DFT results

compound  symmetry  functional  result
B6Ba8EuN12  #221  r²SCAN  volume magnetization μ0M 0.16 T
Cd2ClP3  #15  r²SCAN  convex hull distance ΔE_hull 2 meV atom⁻¹; E_coh per atom 2.76 eV/atom; volumetric mass density 4.32 g cm⁻³
Ca-Rh compound Ca2Rh  #12  r²SCAN  absorption cross section per unit volume of a small sphere in water from 400 to 700 nm 24 μm²/μm³; absorption cross section per unit volume of a small sphere in water from 700 to 1350 nm 7.4 μm²/μm³
AgZnGaSe3 (silver zinc gallium selenide)  #8  r2SCAN+rVV10  bulk modulus B 63 GPa
BaAgSb (barium silver antimonide)  #187  r2SCAN+rVV10 shifted to the HSE06 gap  theoretical optical absorption onset relative to Eg 0.72 eV; photon energy hν at the 10 per micron onset of direct absorption 1.91 eV; absorption coefficient at 589 nm from direct transitions 19 per μm; η_max of an ideal 0.5 μm thick solar cell (direct transitions only) 9.6 %
BCl3Cs  #58  r2SCAN+SOC  Eg (r2SCAN+SOC) 5.38 eV
Nb-Fe-Ir-Ga compound NbFeIrGa  #216  r²SCAN  D(EF) with spin-orbit interaction 0.33 per eV per atom
InLaO6Te  #163  r²SCAN  O 2p orbital occupancy per atom 4.9; O 2p-band center vs. VBM (occupied states) -1.92 eV
As2SbY3  #71  r2SCAN+rVV10  unscreened Drude plasma energy 2.05 eV; smallest principal Drude plasma energy ħω_p 1.96 eV; position of the lowest plasmon resonance 15.93 eV; solar absorptance of an opaque sample 62 %; visible light transmittance of a 10 nm film 38 %; hyperbolic bandwidth 0.00 eV
Mg-Ni-Pt-In compound Mg4NiPtIn2  #187  r²SCAN  hyperbolic bandwidth 0.02 eV; average interband ε₂ between 800 and 2500 nm 20
BO3SbSr3  #194  HSE06  theoretical band gap 2.93 eV
Tl2MnF8 (thallium manganese fluoride)  #2  r2SCAN+U  volume per atom 14.1 A^3/atom